Within r2SCAN, β-Ga2O3 (C2/m) with W on 1.67% of the Ga sites (6.3×10²⁰ cm⁻³) (periodic array of neutral dopants, site beside 6 O, at the undoped r2SCAN lattice, site symmetry m, no spin-orbit coupling) (remark: not checked against measurements; dopant states pin the Fermi level, so the carrier count is an estimate) is found to have a mean energy of the majority-spin W d level in the conduction band (above the valence band edge) of 3.32 eV, a bottom of the majority-spin W d level in the conduction band (above the valence band edge) of 3.25 eV, a top of the majority-spin W d level in the conduction band (above the valence band edge) of 3.40 eV, a filling of the majority-spin W d level in the conduction band of 92 % and a share on W of the majority-spin W d level in the conduction band of 76 %.